Within PBEsol (partly with r2SCAN force constants) + T-matrix and Boltzmann transport, Se on O's site in monoclinic HfO2 (P21/c) (threefold O site, neutral, Se relaxed off the site, 1e20 defects/cm³) (remark: the same calculation in r2SCAN missed its lab check; the host's anharmonic force constants fit less well than usual) is found to have an average rate of phonon scattering by defects at 1.5 THz of 4.1 ns⁻¹, an average rate of phonon scattering by defects at 2 THz of 18 ns⁻¹, an average rate of phonon scattering by defects at 3 THz of 71 ns⁻¹, an average rate of phonon scattering by defects at 4 THz of 74 ns⁻¹, an average rate of phonon scattering by defects at 6 THz of 120 ns⁻¹ and an average rate of phonon scattering by defects at 8 THz of 130 ns⁻¹. Within r2SCAN + T-matrix and Boltzmann transport, the Al_i defect in periclase (MgO) (1E20 defects/cc, defect charge +1, free-carrier scattering off) (remark: this method missed its lab check on dopants that give free carriers; the defect's scattering is probably a little low) is found to have an average rate of phonon scattering by defects at 2 THz of 11 ns⁻¹, an average rate of phonon scattering by defects at 3 THz of 110 ns⁻¹, an average rate of phonon scattering by defects at 4 THz of 380 ns⁻¹, an average rate of phonon scattering by defects at 6 THz of 300 ns⁻¹, an average rate of phonon scattering by defects at 8 THz of 320 ns⁻¹ and an average rate of phonon scattering by defects at 12 THz of 320 ns⁻¹. Within r2SCAN + T-matrix and Boltzmann transport, the P_In defect in GaInO4Zn (R3m) (ordered host, 1×10²⁰ defects per cm³ in charge state +2, excluding free-carrier scattering) (remark: this method missed its lab check on dopants that give free carriers; the defect's scattering is probably a little low; the real, disordered material conducts heat much less well) is found to have an average rate of phonon scattering by defects at 0.5 THz of 0.042 ns⁻¹, an average rate of phonon scattering by defects at 1 THz of 0.70 ns⁻¹, an average rate of phonon scattering by defects at 1.5 THz of 3.5 ns⁻¹ and an average rate of phonon scattering by defects at 2 THz of 13 ns⁻¹. Within HSE06 (partly with r2SCAN force constants) + T-matrix and Boltzmann transport, the Co_C defect in C (Fd-3m) (q = -2, S = 3/2, without phonon–carrier scattering, n_def = 1×10²⁰ cm⁻³) (remark: the same calculation in r2SCAN missed its lab check on dopants that give free carriers; leaves out scattering by the defect's spin or reorientation; from a small supercell, whose images affect the defect strongly) is found to have an average rate of phonon scattering by defects at 4 THz of 1.2 ns⁻¹, an average rate of phonon scattering by defects at 6 THz of 15 ns⁻¹, an average rate of phonon scattering by defects at 8 THz of 550 ns⁻¹, an average rate of phonon scattering by defects at 12 THz of 81 ns⁻¹, an average rate of phonon scattering by defects at 16 THz of 130 ns⁻¹ and an average rate of phonon scattering by defects at 24 THz of 120 ns⁻¹. The O_Sb defect in zinc-blende GaSb (q = -1, O relaxed off-site, no electron–phonon scattering, defect density 1e20 cm⁻³) was studied in r2SCAN + T-matrix and Boltzmann transport (remark: this method missed its lab check on dopants that give free carriers; the defect's scattering is probably a little low), where its average rate of phonon scattering by defects at 0.5 THz equals 0.43 ns⁻¹, its average rate of phonon scattering by defects at 1 THz equals 11 ns⁻¹, its average rate of phonon scattering by defects at 1.5 THz equals 61 ns⁻¹, its average rate of phonon scattering by defects at 2 THz equals 110 ns⁻¹ and its average rate of phonon scattering by defects at 3 THz equals 44 ns⁻¹. Within PBEsol (partly with r2SCAN force constants) + T-matrix and Boltzmann transport, the F_i defect in corundum (Al2O3) (1E20 defects/cc, defect charge +1, free-carrier scattering off) (remark: the same calculation in r2SCAN missed its lab check on dopants that give free carriers; the defect's scattering is probably a little low) is found to have an average rate of phonon scattering by defects at 2 THz of 2.6 ns⁻¹, an average rate of phonon scattering by defects at 3 THz of 21 ns⁻¹, an average rate of phonon scattering by defects at 4 THz of 190 ns⁻¹, an average rate of phonon scattering by defects at 6 THz of 140 ns⁻¹, an average rate of phonon scattering by defects at 8 THz of 120 ns⁻¹ and an average rate of phonon scattering by defects at 12 THz of 140 ns⁻¹.